SevenNet-l3i5 (machine-learned potential) gives ErAgIn (space group P-62m) a heat of formation of -0.36 eV atom⁻¹. rev-vdW-DF2 gives Zr4Se3Te5 (space group Cm) a heat of formation of -0.94 eV atom⁻¹. RPA@r²SCAN predicts that BaBiO₃ (space group Pm-3m) has a heat of formation of -1.96 eV atom⁻¹. r²SCAN predicts that HfTiCoSi₂ (space group I-4m2) (remark: doubtful) has a heat of formation of -0.25 eV atom⁻¹. r²SCAN gives TiTaWCo (space group F-43m) a heat of formation of -0.09 eV atom⁻¹. rev-vdW-DF2 gives HfZrV₂S₄Se₄ (space group C2/m) a heat of formation of -1.09 eV atom⁻¹. LAK predicts that PbSn₄CdSe₆ (space group P2/m) (remark: doubtful: it includes the strain energy of another functional's geometry) has a heat of formation of -0.41 eV atom⁻¹. HSE06 predicts that La₂NiVO₆ (space group R-3) (remark: not the ground state) has a heat of formation of -2.95 eV atom⁻¹. GGA-PBEsol gives In₂NiAu₃Sn₃ (space group P3m1) a heat of formation of -0.10 eV atom⁻¹. PET-MAD-S 1.6 (machine-learned potential) gives PtSe₂ (space group R-3m) (remark: doubtful: it includes the strain energy of another functional's geometry) a heat of formation of -0.46 eV atom⁻¹. HSE06 gives PbBiSbB₂O₇ (space group R3) a heat of formation of -1.73 eV atom⁻¹. GGA-PBEsol predicts that IrAgPtNiAl₄ (space group Pmmm) has a heat of formation of -0.64 eV atom⁻¹. GGA-PBEsol predicts that Zr2Pt6B (space group Fm-3m) has a heat of formation of -0.76 eV atom⁻¹. GGA-PBEsol gives Y2NiCd (space group P21/m) a heat of formation of -0.31 eV atom⁻¹. r²SCAN gives Sr₃Mn₂O₅ (space group Cmmm) a heat of formation of -2.54 eV atom⁻¹. GGA-PBEsol predicts that Ga₂AlN₂P (space group P3m1) has a heat of formation of -0.51 eV atom⁻¹.